a (041)-oriented Sn$_2$IrCa surface in No. 63 was studied in r2SCAN, where its E$_{surf}$ equals 0.87 J/m2. Within r2SCAN, Pd$_2$SrGe$_2$ in No. 139 is found to have a logarithmic average phonon frequency ω$_{log}$ in r2SCAN of 9.1 meV, a clean-limit London penetration depth (r2SCAN) of 48 nm, an intrinsic coherence length ξ$_0$ from r²SCAN of 150 nm, a superconducting gap variation over the Fermi surface (r2SCAN) of 49 % and a twice the first moment of the Eliashberg function α²F(ω) in r2SCAN of 117 meV². a (001)-oriented MoTiN$_2$ surface in No. 59 was studied in r2SCAN, where its electron work function equals 3.68 eV. Heusler AlZrCu$_2$ in No. 225 was studied in r2SCAN, with independent particles, where its film extinction coefficient at 365 nm equals 2.10 and its n$_{film}$(365 nm) equals 3.26. Within a photodiode's simulation (drift-diffusion, with HSE06's gap and AMSET on r2SCAN's bands), GaGeO$_3$ in No. 162 is found to have a photodiode f$_{3dB}$ of 9.76 GHz, a bandwidth-efficiency product (BEP) of 9.76 GHz, a saturation photocurrent density of 525.5 A/cm² and a photodiode quantum efficiency (QE) at 193 nm of 100 %. Within r2SCANh, garnet-type In$_2$Ca$_3$Ge$_3$O$_{12}$ is found to have a formation enthalpy of -2.43 eV per atom. Al4C2SeS in I-4 was studied in Boltzmann equation in r2SCAN, where its off-diagonal share of the lattice thermal conductivity at 300 K from r2SCAN Boltzmann transport equals 0.29 %, its highest-to-lowest directional ratio of lattice thermal conductivity κ$_l$ at 300 K obtained by solving the BTE with r2SCAN force constants equals 1.07, its lattice thermal conductivity along the least conductive direction at 300 K (r2SCAN) equals 32.6 W/mK, its ⟨Γ/ω⟩ (phonon BTE, r2SCAN, 300 K) equals 0.35 % and its mean κ$_{lat}$ at T = 300 K obtained by solving the phonon Boltzmann equation with r2SCAN force constants equals 33.41 W/mK. Within an optimally tuned hybrid (PBE-based), BeHgSe$_2$ in No. 122 is found to have an optimally tuned α$_{SR}$ of 30.0 % and a spread of the Wannier function used for tuning of 3.62 Å². ThCu$_2$K$_2$S$_4$ in No. 12 was studied in a photodiode's simulation (drift-diffusion, with HSE06's gap and carriers and r2SCAN's spectrum) (remark: for evenly absorbed light, since the calculation absorbs none), where its photodiode f$_{3dB}$ equals 0.9721 GHz and its saturation photocurrent density equals 243.5 A/cm². La4Ge2I3 in P-3m1 was studied in r2SCAN with the coupling to phonons, where its r2SCAN Sommerfeld coefficient equals 9.81 mJ/(mol K²). rock-salt GeTe was studied in r2SCAN+rVV10, where its net spin moment equals 0.00 μB per atom. Within r2SCAN, D019 Rh$_3$Mo is found to have a bandwidth of hyperbolic dispersion of 0.00 eV, a metric chroma (C*) of 3, a CIELAB lightness of 86.2, an a* value of 1, a CIELAB yellow-blue coordinate b* of -3 and a plasma energy (minimum over polarisation directions) of 4.85 eV. Within G0W0@r2SCAN, Cu$_4$Zr$_3$Si$_2$ in No. 189 is found to have an inelastic lifetime τ of 2 eV electrons in the G0W0 approximation of 5.9 fs, an electron inelastic mean free path λ at 2 eV in the G0W0 approximation of 1.4 nm, an electron inelastic mean free path λ at 5 eV in the G0W0 approximation of 0.6 nm, a hot-hole lifetime at 2 eV (G0W0) of 8.6 fs and an inelastic mean free path (IMFP) of 2 eV holes from G₀W₀ of 2.0 nm. MnMgTe$_2$ in No. 115 was studied in r2SCAN, with PBEsol+U's ε∞, where its static dielectric constant κ equals 8.4. MgRu2Sb in Fm-3m was studied in Eliashberg theory (on r2SCAN's linear response, with PBEsol's spin-orbit correction), where its γ (r2SCAN, with SOC correction if any) equals 3.32 mJ/(mol K²), its anisotropic Migdal–Eliashberg critical temperature T$_c$ (r²SCAN, SOC-corrected where applicable) equals 0.0 K, its dimensionless e-ph coupling constant equals 0.14, its r2SCAN superconducting transition temperature from isotropic Eliashberg theory including any spin-orbit correction equals 0.0 K, its λ⟨ω²⟩ (r2SCAN, with any SOC correction) equals 65 meV² and its logarithmically averaged phonon energy ħω_log equals 19.4 meV. Ti$_4$CN$_3$ in No. 139 was studied in r2SCAN-L, where its formation enthalpy equals -1.67 eV per atom. Within r2SCAN, Al$_2$BiS$_4$ in No. 126 is found to have a crystal density of 3.75 g/cm^3, a signed distance to the hull of all other phases (positive above) of -41 meV atom⁻¹ and a cohesion energy of 4.07 eV per atom. Within HSE06, Li2CaSiO4 in I-42m (temperature: 300) is found to have a maximum directional lattice thermal conductivity κ$_{lat}$ at T = 300 K (BTE with HSE06 force constants) of 7.40 W/mK, a Tr(κ$_L$)/3 of the isotope-pure crystal at 300 K from the phonon Boltzmann equation with HSE06 of 6.63 W/mK, a HSE06-BTE ratio of four-phonon to total scattering for heat-conducting modes at T = 300 K of 13.0 %, a κ-weighted median phonon MFP (HSE06, BTE, 300 K) of 18.5 nm, a lattice contribution to the a-axis thermal conductivity at 300 K (HSE06 + BTE) of 7.40 W/mK and a HSE06 phonon thermal conductivity in the b direction at 300 K from Boltzmann transport theory of 7.40 W/mK. MnPa4O10 in I4/m was studied in r2SCAN+U, where its formation enthalpy equals -3.73 eV per atom. GeTe$_2$ in No. 14 was studied in r2SCAN+rVV10, where its volume per atom equals 35.9 Å3/atom. Within HSE06, Cd$_2$MgS$_3$ in No. 36 is found to have a calculated smallest direct gap of 2.94 eV and a calculated E$_g$ (with SOC) of 2.92 eV. a (20-3)-oriented Ga$_2$Zr$_4$S surface in No. 12 was studied in r2SCAN, where its electron work function equals 3.73 eV. a (010)-oriented RhPd$_2$Te$_2$ surface in No. 72 was studied in r2SCAN+rVV10, where its E$_{surf}$ equals 0.71 J/m2. ScBi$_3$Se$_6$ in No. 11 was studied in r2SCAN+rVV10, where its volume per atom equals 27.3 Å3/atom. a (10-13)-oriented Mn$_3$Si$_2$Se$_6$ surface in No. 163 was studied in r2SCAN (remark: perhaps lowered by a distortion), where its E$_{surf}$ equals 0.53 J/m2. Ga$_2$SiSe in No. 122 was studied in G0W0@r2SCAN, where its calculated smallest vertical QP gap minus fundamental QP gap (G₀W₀ without e–h interaction) equals 0.06 eV. Within r2SCAN, Al$_4$V$_2$Zr in No. 139 is found to have a crystal density of 4.44 g/cm^3, a signed distance to the hull of all other phases (positive above) of -35 meV atom⁻¹ and an electronic density of states at the Fermi level N(E$_F$) of 0.26 per eV per atom. Within r2SCAN, MnLaSi$_2$ in No. 63 is found to have a compression modulus of 85 GPa. KLiS in P63/mmc was studied in r2SCAN+rVV10, where its volume per atom equals 22.4 Å3/atom. Within r2SCAN, Ag$_4$Sr$_3$Sb$_4$ in No. 71 is found to have a compression modulus of 54 GPa. ScTi4N5 in Immm was studied in r2SCAN, where its formation enthalpy equals -1.99 eV per atom. Zn$_2$Hf$_4$O in No. 12 was studied in r2SCAN, where its crystal density equals 12.21 g/cm^3, its signed distance to the hull of all other phases (positive above) equals 39 meV atom⁻¹, its cohesion energy equals 5.45 eV per atom and its electronic density of states at the Fermi level N(E$_F$) equals 0.63 per eV per atom.